Computed values

- tetragonal Ac2AlTiO5N (I4mm, No. 107): HSE06 calculated electronic band gap 3.95 eV
- V2NiPt5 (P4/mmm): r2SCAN atomic volume 14.2 A^3/atom